Simulation summary

Crystal	Symmetry	Case	Theory	Remark	Result
cyclo[CH2CH2CH2CHCH] adsorbed on Si-terminated C49-TiSi2(021) (axes a < c < b)	-	-	optB88-vdW//rev-vdW-DF2	the same calculation in rev-vdW-DF2 missed its lab check	binding energy to the surface (negative if bound) -1.23 eV; formation energy ΔE_f with respect to gaseous CH4 and H2 3.57 eV
a-SiO2 with a surface OH coverage of 4.1 per nm²	-	reaction O-H* + Ru(tmm)(CO)3 → O-Ru(CO)3(tmm·H)* (Ru(tmm)(CO)3 = tricarbonyl(trimethylenemethane)ruthenium) at a full inhibitor layer of benzotriazole (bound by benzotriazole + OH* → C6H4N3* + H2O; 2.1 per nm²), 1.45 nm² supercell	r2SCAN+rVV10	one patch of a glass that a learned potential made; the slab has a lower form	H–C distance between the reacting atoms in the transition state 1.25 Å; Ru–O distance between the reacting atoms in the transition state 2.97 Å; O–H distance between the reacting atoms in the transition state 1.52 Å; Ru–C distance between the reacting atoms in the transition state 2.45 Å
aqueous cleavage of the Si-C bond of Si(OH)3-CH2SiH3 (a cluster model of SiC or SiCO) by water (helped by ethylenediamine)	-	3 additional explicit waters, etchant concentration 1 mol/L, associative mechanism, alternative to the lowest-energy path located	LC-ωPBE-D3(BJ)/SMD//B3LYP-D4	this method missed its lab check	effective activation Gibbs energy at 25 °C (maximum rise above the lowest preceding minimum, reactants included) 140.4 kJ/mol
3C-CSi	F-43m, cubic	H substitutional on C, charge state +3, free-carrier scattering neglected, defect concentration 1 × 10²⁰ cm⁻³	r2SCAN + T-matrix and Boltzmann transport	this method missed its lab check on dopants that give free carriers; the defect's scattering is probably a little low; rough, as an atom is too loosely held to be harmonic	lattice thermal conductivity κ_L at 300 K including only the force-constant perturbation of the defect 192 W/m·K
reaction Ir(NH3)(g) → Ir(g) + NH3(g)	-	-	r2SCAN-D4//ωB97X-D3(BJ)	not checked against measurements	bond dissociation energy D_0 1.03 eV
Al7N8Sc	Cm, monoclinic	Sb substitutional on Sc, chemically ordered alloy	HSE06	-	nearest-neighbour Sb–N distance, charge state -2 2.12 Å; Sb displacement from the ideal lattice site, charge state -2 0.43 Å
a-TiO2 with a surface OH coverage of 4.1 per nm²	-	reaction [C6H6N]* + MoO2Cl2 → Cl* + [C6H6N]MoO2Cl at a full inhibitor layer of aniline (bound by aniline + OH* → C6H6N* + H2O; 2.7 per nm²), less one molecule per cell,, 1.46 nm² supercell	r2SCAN+rVV10	an unconfirmed saddle; one patch of a glass that a learned potential made	Bader atomic charge of the Ti atom taking part in the reaction, at the transition state 2.29 e; Bader atomic charge of the N atom taking part in the reaction, at the transition state -1.28 e; Bader atomic charge of the Mo atom taking part in the reaction, at the transition state 2.51 e; Bader atomic charge of the Cl atom taking part in the reaction, at the transition state -0.53 e
reaction cyclo[CH(Si)CHCHCHCH]* → (Cp)* + Si* on Si-terminated MnP-type RhSi(011) (axes b < a < c)	-	-	RPBE//rev-vdW-DF2	-	E_TS − E_IS, with the adsorbed reactant as initial state 0.40 eV